We ran HSE06 on r2SCAN geometries on a Ga atom (bonded to 4 O at 1.77 to 1.87 Å) in amorphous In-Ga-O with In:Ga = 1:2 (sample 7, generated by quenching, no defect introduced) (remark: such values missed their lab check; a learned potential made the glass; the sign means little, as η is near 1) and found that its ⁷¹Ga C_Q is -20.4 MHz. When the reaction Ni(CH2CHCH2)(Cp)* → Ni(Cp)* + CH2CHCH2* on Ni/Si-terminated NiSi(111) precovered with 3.5 CH3 per nm² (1.16 nm² cell) is calculated with optB88-vdW//rev-vdW-DF2 (remark: the same calculation in rev-vdW-DF2 missed its lab check on clean surfaces' barriers; the layer rearranges into a higher form than its reference, and a lower one may exist; DFT didn't follow the whole path), the forward activation barrier from the adsorbed reactant is 0.44 eV and the E<sub>TS</sub> − E(gas-phase reactant) is -0.89 eV. When the etch step (*N)2SiF2 + HF(g) + HF(g) → (*N)SiF3 + *NH + HF(g) (HF breaking the Si-N back bond, with a second HF as the proton's relay; once the site has reacted with 1 HF; the site also has a dative bond to *NH2) on β-Si<sub>3</sub>N<sub>4</sub>(0001) at surface densities of 6.0 F nm⁻² and 6.0 NH nm⁻² (1.50 nm² supercell) is calculated with r2SCAN+rVV10 (remark: other bonds change too), the ZPE correction to the reaction energy (separated reactants → separated products) is 0.08 eV. We ran r2SCAN on a Ga atom (bonded to 6 O at 1.91 to 2.26 Å) in a-InGaZnO (In:Ga:Zn = 1:4:1) (sample 4, generated by quenching, no defect introduced) (remark: such values missed their lab check; a learned potential made the glass) and found that its ⁷¹Ga C_Q is 16.3 MHz and its η<sub>Q</sub> is 0.55. When Al<sub>2</sub>Pt (Fm-3m) (CaF2-type, under pure shear stress on (111) along [-1-12]) is calculated with r2SCAN (remark: past the first instability in r2SCAN), the minimum eigenvalue of the acoustic tensor at 10.5% shear strain is 9.6 GPa. When interstitial Br in Al (Fm-3m) (under 1 bar each of HBr and H2, if no compound forms) is calculated with PBEsol on rescaled r2SCAN geometries (remark: not checked against measurements; the small cell strains the interstitial, raising its energy), the log10 of the bromine solubility (atoms per host atom) at 100 °C is -65.4, the log10 of the bromine solubility (atoms per host atom) at 400 °C is -38.5 and the log10 of the bromine solubility (atoms per host atom) at 800 °C is -25.9. When interstitial Ru in ZrSiO4 (I41/amd) (in the lowest form on its migration path) is calculated with PBEsol (remark: a rival form or path lies close; not checked against measurements), the relaxation volume in charge state +1 with the Fermi level at the valence band maximum is 8.7 Å³ and the charge-state +1 relaxation volume, Fermi level pinned to the conduction band edge is 12.9 Å³. When the conversion of surface-bound BH<sub>3</sub> to surface-bound BH<sub>2</sub> and one H adatom on Ir(111) with acac preadsorbed at an areal density of 3.1 nm⁻² (1.61 nm² cell, acac: acetylacetonate) is calculated with rev-vdW-DF2 (remark: this method missed its lab check on clean surfaces' barriers; the layer rearranges into a lower form than its reference; an adsorbed state may be short-lived; the layer has a lower arrangement that the search missed; the search may have missed a lower arrangement of the layer; no saddle was found on the path; further bonds break past the saddle; the top lies below the separated reactants or products), the energy of the highest point on the proposed reaction path with respect to the isolated adsorbed products is -0.20 eV. We ran r2SCAN on HSE06 geometries on the Ge<sub>Al</sub>-Ca<sub>Al</sub> complex in w-AlN (charge -1, spin 1/2, about C1 symmetry, nucleus: Al with 4 N at 1.88 to 1.90 Å, 5.15 Å from the atom with the most spin) (remark: this charge is never the stable one; the isotropic part lacks core polarization) and found that its ²⁷Al Fermi contact coupling A<sub>iso</sub> is 15.0 MHz and its axial part b of the aluminum-27 hyperfine interaction (A∥ = A<sub>iso</sub> + 2b) is 0.54 MHz. We ran r2SCAN+rVV10 on the reaction B-O + HBr → B-Br + H-O of one molecule with one B-O bond in BPSG with an atomic ratio B:P:Si = 3:2:14 (modeled as Si<sub>28</sub>B<sub>6</sub>P<sub>4</sub>O<sub>75</sub>) (for one 1.37 Å B–O bond chosen for a low-energy transition state, attacked B bonded to 3 O, leaving O bonded to 1 B and 1 Si with a bond angle of 118°) (remark: barely checked against measurements; the glass is a bond-switching model; probably about 0.2 eV too low, to judge by coupled cluster on molecules; the attacked bond doesn't fully break) and found that its energy of the transition state with respect to the separated reactants (free molecule and glass) is 0.64 eV and its barrier height from the molecule's lowest-energy configuration adjacent to the bond is 1.06 eV. We ran HSE06 on r2SCAN geometries on an O atom (bonded to 2 In and 2 Zn; 3.17 Å from the defect) at an O vacancy holding one H (charge +1; as H on metal; the missing O was bonded to 2 In and 2 Zn; nearest metals Zn at 2.0 Å, In at 2.2 Å, Zn at 2.3 Å, In at 2.4 Å and In at 2.8 Å) in amorphous In-Zn-O with In:Zn = 1:5 (remark: such values missed their lab check; a learned potential made the glass) and found that its NQCC C_Q for ¹⁷O is -2.65 MHz. When the V<sub>Ga</sub>-C<sub>As</sub> complex in cubic GaAs (spin magnetic moments of 0 and 1 μB in charge states 0 and -1, respectively, metastable in charge state -1) is calculated with r2SCAN (remark: the same atoms are lower as another defect; the pair isn't bound at some charges; one vibration describes it poorly; such barriers missed their lab check, and real ones can be far lower), the classical electron-capture energy barrier from the crossing of the configuration-coordinate curves, initial charge 0 is 0.07 eV and the non-radiative electron-capture barrier by Marcus theory, starting from charge state 0 is 0.05 eV. When the nitrogen atom adsorbed on the (110) surface of tungsten (least strongly bound atom of the N adlayer (10.5 nm⁻², 6 per cell), lowest-energy site, other adatoms remaining on the surface) is calculated with rev-vdW-DF2, the largest N-induced displacement of a host atom (all N atoms in the cell combined) is 0.25 Å and the total strain energy of the substrate in the simulation cell, arising from all its N atoms is 1.11 eV. We ran r2SCAN+rVV10//rev-vdW-DF2 on CH<sub>3</sub>* dissociation into CH<sub>2</sub>* and H* on Al-terminated Al<sub>3</sub>Ti(110) with 12.1 preadsorbed C atoms per nm² (1.4 nm² surface supercell) (remark: the same calculation in rev-vdW-DF2 missed its lab check on clean surfaces' barriers; the surface itself rearranges; the layer rearranges into a lower form than its reference; the layer has a lower arrangement that the search missed; counts from the reactant's rearranged layer; the search may have missed a lower arrangement of the layer; may include a further rebuilding of the surface) and found that its forward activation barrier from the adsorbed reactant is 1.12 eV. When the H<sub>i</sub>-Li<sub>Ga</sub> complex in β-Ga<sub>2</sub>O<sub>3</sub> (C2/m) (at the Ga site with 4 O neighbors (average distance 1.84 Å), spin moment 1 μB in the 0 charge state and 0 μB in the -1 charge state) is calculated with HSE06 (remark: the carrier changes its orbital on the way; such barriers missed their lab check, and real ones can be far lower), the classical electron-capture energy barrier from the crossing of the configuration-coordinate curves, initial charge 0 is 0.36 eV and the non-radiative electron-capture barrier by Marcus theory, starting from charge state 0 is 0.58 eV. We ran r2SCAN on a single interstitial Ge atom in a-W<sub>2</sub>C (relaxation started from the biggest holes in the network, averaged over sites) (remark: this method missed its lab check; a learned potential made the glass; single hops understate the barrier to diffusion) and found that its smallest single-jump activation barrier is 2.36 eV. When the ligand transfer F* + BBr3 → Br* + BFBr2, which hands Br to a top In atom (originally bonded to 6 F) on InF<sub>3</sub>(01-12) facet (surface unit cell of 1.17 nm²) is calculated with RPBE//r2SCAN+rVV10 (remark: not checked against measurements), the energy of the deepest well located, relative to the separated reactants is -1.53 eV and the reaction energy from the most strongly bound state found to the separated products is 0.54 eV. When the B<sub>Ga</sub> defect in wurtzite GaN is calculated with r2SCAN with HSE06 band edges + a polaron self-interaction correction (remark: a charge may not be stable; the host's gap may be too narrow), the (+/0) thermodynamic transition level above the valence band edge is 0.11 eV and the (+/0) thermodynamic transition level below the conduction band edge is 3.10 eV. When zb-ZnO:Co with Co on 8.33% of cation sites (relaxed lattice parameters and positions (zero stress), one Zn<sub>44</sub>Co<sub>4</sub>O<sub>48</sub> SQS, no configurational averaging) is calculated with PBEsol (remark: not checked against measurements; an electronic state is unsure), the a-axis lattice parameter is 4.544 Å. When the Bi<sub>P</sub> defect in zinc-blende AlP is calculated with DD-RSH-CAM, the zero-phonon energy for electron capture at a centre of charge +1 is 2.13 eV, the E<sub>rel</sub> (e⁻ capture at q = +1) is 0.35 eV, the average phonon energy ⟨ħω⟩ for electron trapping at a defect of charge +1 is 43 meV, the Huang–Rhys factor (lower bound) for electron capture in the +1 charge state is 8.1, the classical electron capture barrier for charge state +1 is 2.30 eV and the PL band maximum ħω_max for radiative capture of a CBM electron in charge state +1 is 1.79 eV. We ran r2SCAN on an H atom (of a hydroxyl; nearest O at 0.984 and 1.98 Å; its O has Zn at 1.96 Å (which has 3 O), Zn at 2.13 Å (4 O), Zn at 2.25 Å (4 O)) at an O vacancy holding two H (charge +2; as one H on metal and a hydroxyl; the missing O was bonded to 1 Ga and 2 Zn; nearest metals Ga at 1.7 Å, Zn at 2.1 Å, Zn at 2.1 Å, Zn at 2.9 Å and Zn at 3.8 Å) in amorphous Ga-Zn oxide (Ga:Zn = 1:1) (remark: such values missed their lab check, which had only other elements; a learned potential made the glass) and found that its NQCC C_Q for ²H is 0.242 MHz and its η<sub>Q</sub> is 0.02. When the second transition state in the aqueous cleavage of the Ga-N bond of Ga(NH2)2(NH3)-NHGa(NH2)2(NH3) (a cluster model of GaN) by HF2⁻ (3 further explicit waters, etchant at 1 mol/L, a path on which the metal first binds the new group; at this point: Ga-N breaks) is calculated with B3LYP-D4/C-PCM, the Ga–N_LG distance (LG: leaving group) is 3.022 Å and the imag. freq. (abs. value) is 74 cm⁻¹. When Re_4 on clean W-terminated WC(0001) (most stable flat-lying geometry) is calculated with r2SCAN+rVV10, the r<sub>min</sub>(Re-Re) within the cluster is 2.38 Å, the distance to the nearest surface W atom is 2.46 Å, the cluster net charge from Bader analysis is -1.40 e, the total Hirshfeld spin moment of the cluster is 0.0 Bohr magnetons and the E<sub>adh</sub> (vs. isolated cluster at its as-adsorbed geometry, positive if bound) is 16.10 eV. When the F<sub>i</sub>-V<sub>Ge</sub> complex in Ge-I (at the measured lattice, charge 0, spin 1/2, about Cs symmetry, nucleus: Ge with 3 Ge at 2.46 to 2.57 Å and 1 F at 2.82 Å, 3.75 Å from the atom with the most spin, mean of 2 alike) is calculated with DD-PBE0 on HSE06 geometries (remark: sensitive to the k-mesh; rough, as it's sensitive to the k-mesh; the isotropic part lacks core polarization), the ⁷³Ge Fermi contact hyperfine interaction is -20.1 MHz and the anisotropic ⁷³Ge hyperfine coupling constant b (A∥ = a + 2b) is 0.38 MHz. When the C<sub>Se</sub> defect in ordered Mg<sub>0.125</sub>Zn<sub>0.875</sub>Se (F-43m) (ordered alloy, 16e site, 3 Zn + 1 Mg neighbours at a mean 2.47 Å) is calculated with r2SCAN with HSE06 band edges (remark: such peaks were too low in GaN), the photoluminescence peak energy for radiative recombination of a valence-band hole with the defect in charge state -2 is 1.45 eV. When the etch step (*O)SnF3 + H2O(g) → *OH + SnF3(OH)(g) (H2O breaking the last Sn-O back bond; once the site has reacted with 2 HF; Sn in place of the reacting Si atom; the site also has a dative bond to *OH) on hydroxylated (101) face of α-cristobalite (SiO<sub>2</sub>) bearing 4.9 Q³ silanols per nm² (1.63 nm² supercell) is calculated with r2SCAN+rVV10, the calculated E<sub>g</sub> of the thin slab before reaction, surface states included is 5.62 eV. When the reaction Sc(Me-amd)Cp2* → Sc(CH3NC(CH3)NCH2)Cp2* + H* on Al/Sc-terminated Al3Sc(111) precovered with 2.0 (Cp) per nm² (2.03 nm² cell, Me-amd: N,N'-dimethylacetamidinate) is calculated with RPBE//rev-vdW-DF2, the ΔΔE_TS (covered − clean, each vs. gas phase) is 0.44 eV. We ran r2SCAN on an O atom (bonded to 2 In and 2 Ga at 1.83 to 2.37 Å) in amorphous In-Ga-O with In:Ga = 3:1 (sample 5, generated by quenching, no defect introduced) (remark: such values missed their lab check; a learned potential made the glass; the sign means little, as η is near 1) and found that its NQCC C_Q for ¹⁷O is -2.91 MHz and its η<sub>Q</sub> is 0.93. We ran ωB97X-D3(BJ) on gaseous Co(MeCp)(C4H6)⁻ (doublet, rearranged, anion of: (butadiene)(methylcyclopentadienyl)cobalt) (remark: a ground state's spin is unsure) and found that its Hirshfeld charge q(Co) is 0.04 e and its Hirshfeld spin density on Co is 1.18. We ran G0W0@ωB97X-D3(BJ)//ωB97X-D3(BJ) on gaseous Ir(OMe)2 (name: dimethoxoiridium) (remark: not checked against measurements; a ground state's spin is unsure) and found that its ionisation energy of occupied level 7, counted from the highest, degenerate levels grouped is 11.8 eV, its ionisation energy of occupied level 8, counted from the highest, degenerate levels grouped is 12.3 eV, its ionisation energy of occupied level 9, counted from the highest, degenerate levels grouped is 12.6 eV, its ionisation energy of occupied level 10, counted from the highest, degenerate levels grouped is 15.7 eV, its ionisation energy of occupied level 11, counted from the highest, degenerate levels grouped is 16.0 eV and its ionisation energy of occupied level 12, counted from the highest, degenerate levels grouped is 16.2 eV. We ran r2SCAN+rVV10 on the polar Pca2₁ phase of HfO<sub>2</sub> with 6.25 cat.% Tb and compensating vacancies on 1.56% of O sites (no applied stress, random alloy modelled by one Hf<sub>30</sub>Tb<sub>2</sub>O<sub>63</sub> SQS, single-domain, axis convention: 1 the longest axis, 3 parallel to P on the fluorite-referenced branch) (remark: not checked against measurements) and found that its stiffness coefficient C44 is 92 GPa, its stiffness coefficient C55 is 86 GPa and its stiffness coefficient C66 is 125 GPa. When the reaction Ti(N(CH3)2)3(Cp)* → Ti(cyclo[CCHCHCHCH])(N(CH3)2)3* + H* on Si/Ti-terminated C54-TiSi2(131) (axes a < b < c) is calculated with r2SCAN+rVV10//rev-vdW-DF2 (remark: this method puts whole depositions too far uphill; an adsorbate's ring lies on the surface, and has nearly left its metal), the reaction energy E<sub>rxn</sub>, non-interacting separate adsorbates is -0.72 eV.